DFT results

crystal & space group & system & theory & remark & result \\
\hline
Ag$_{2}$GeTeS$_{2}$ & Cmc2$_{1}$ & neutral Ag-site vacancy (VAg), Ag-rich & r2SCAN+rVV10 & - & ΔE$_{f}$ 0.6 eV \\
Hf2PSe2 & R-3m & (0001) surface & DFT-r2SCAN & - & E$_{surf}$ 0.0 J/m^2 \\
MgWRu$_{2}$ & Fm-3m & - & DFT-r2SCAN & - & B$_{0}$ 246 GPa \\
Mg$_{7}$Mn(O$_{2}$)$_{8}$ & R-3 & - & harmonic phonons in HSE06 (as a correction to r2SCAN's, with PBEsol+U's Born charges) & - & HSE06 frequency of the softest zone-centre optic mode (negative when imaginary) 161 1/cm; HSE06 highest zone-center phonon frequency without the non-analytical correction 976 1/cm; wavenumber of the softest cell-doubling phonon with the HSE06 hybrid functional (negative when imaginary) 126 1/cm; HSE06 most negative phonon frequency (0 if no imaginary modes) 0 1/cm; HSE06 maximum phonon frequency ω$_{max}$ 976 1/cm; HSE06 mean phonon frequency ⟨ω⟩ 418 1/cm \\
Cs3Mn2Br7 & I4/mmm & - & r2SCAN+rVV10 & - & largest site-resolved magnetic moment 4.44 μB; saturation magnetisation μ_0M_s 0.00 T; energetic preference for ferromagnetism over the lowest-lying alternative ordering -49 meV per magnetic atom \\
KCuSe4 & P212121 & - & r2SCAN+rVV10 & - & E$_{form}$ -0.5 eV per atom \\
MgHg$_{2}$Cd$_{2}$Se$_{5}$ & I-4m2 & H at an interstitial site (H$_{\mathrm{i}}$) & a hydrogen-like model (on r2SCAN+rVV10's band mass) & a hydrogen-like estimate & deepest defect transition level, from the nearer of the VBM and CBM 0.01 eV; donor transition level below the conduction band minimum 0.01 eV \\
Ba2S3 & I41md & - & DFT-r2SCAN & - & E$_{form}$ -1.9 eV per atom \\